Simulation summary

Sc3RhAl3Si2 in P-62m, (10-10)-oriented surface, 5.7 Å film; r²SCAN+rVV10; calculated VBM–CBM gap: 0.00 eV
Mg3S2Se in Immm, (100)-oriented surface, 9.3 Å film; HSE12s; ionisation energy: 5.53 eV
TiMo3 in Fm-3m; DFT (r2SCAN); volume: 15.6 Å^3/atom
TiPd2Zn3 in P4mm, neutral Zn antisite on the Pd site (Zn(Pd)) (next to 4 Pd, 4 Ti and 6 Zn), 24-atom cell, from the pure elements; MACE-MPA-0 (machine-learned potential); formation energy E_f: 1.13 eV
FePt8 in I4/mmm, (110)-oriented surface, 11.7 Å film; MEAM (force field); surface energy γ: 2.28 J m-2
Ti2MoC3 in Pnma, (001)-oriented surface, 4.6 Å film; DFT (PBEsol); surface energy γ: 3.73 J m-2
La3Cu in Imm2, (100)-oriented surface, 3.6 Å film; r²SCAN+SOC; density of states N(E) averaged over approximately EF ± 0.2 eV: 1.306 states/eV per atom
YPt3As in I4mm; MACE-MPA-0 (machine-learned potential); ΔEf: -0.82 eV atom⁻¹
copper cadmium germanium selenide in Pmn21, (110)-oriented surface, 10.4 Å film; HISS; E_vac − E_CBM: 3.66 eV
Mn2FeB2 in P4/mbm, (101) surface, 5.1 Å film; HISS; calculated VBM–CBM gap: 0.00 eV
Cd4Hg3Te7 in R3m, Mg at the Cd position (Mg(Cd)) (site 3 of 4), 1 in 12; DFT (r2SCAN); energy of substitution: -0.96 eV
SrMgCu10 in Pmmm, neutral vacancy on the Cu sublattice (V(Cu)) (site 2 of 5), 24-atom cell, from the pure elements; hybrid DFT (HSE06) (remark: doubtful: it includes the strain energy of another functional's geometry); formation energy E_f: 1.01 eV
2H-niobium(IV) telluride, atomically thin sheet, 1 layer; DFT-LDA; density of states N(E) averaged over approximately EF ± 0.2 eV: 1.211 states/eV per atom
CdSb2 in P-3m1; DFT (PBEsol); second-order elastic constant C33: 66.53 GPa; second-order elastic constant C44: 28.61 GPa; Poisson's ratio (Voigt–Reuss–Hill average): 0.324; longitudinal sound speed in the polycrystalline material: 3.278 km/s; isotropic aggregate VS: 1.674 km/s; Debye temperature (elastic): 185.9 K
Bi2O2Se in C2/c, (100) surface, 8.3 Å film; HISS+SOC; calculated VBM–CBM gap: 2.43 eV
Ta3W2Mo3 in Immm, (010)-oriented surface, 9.0 Å film; PET-OMAD-S (machine-learned potential); surface energy γ: 3.11 J m-2
LiZn3Sc8Ni4 in I4/mmm; PET-OMat-S (machine-learned potential); ΔEf: -0.39 eV atom⁻¹
CrSeI in Pmmn, sheet, 3 layers; DFT-LDA; magnetic moment: 1.00 μ_B/atom
gadolinium copper oxide in I4/mmm, (100)-oriented surface, 3.9 Å film; hybrid DFT (HSE06); magnetic moment: 2.14 μ_B/atom
stannite-type Cu2HgSiTe4, Bi at the Hg position (Bi(Hg)), 1 in 5; DFT (r2SCAN) (remark: doubtful); energy of substitution: 1.19 eV
ordered Hf0.5Ti1.5Mn in P4/mmm; rMS-RPBEl; density of states N(E) averaged over approximately EF ± 0.2 eV: 1.024 states/eV per atom
IrCo2NiGa4 in R-3m, (10-10)-oriented surface, 3.6 Å film; DFT (r2SCAN); magnetic moment: 0.48 μ_B/atom
HfTaNb in P3m1, (11-20) surface, 11.7 Å film; BEEF-vdW (remark: doubtful: it includes the strain energy of another functional's geometry); surface energy γ: 2.17 J m-2
NaNpCO5 in Pmn21, neutral vacancy on the O sublattice (V(O)) (site 1 of 4), 32-atom cell; r²SCAN0 (remark: doubtful); calculated largest spacing between adjacent energy levels near the Fermi level: 4.901 eV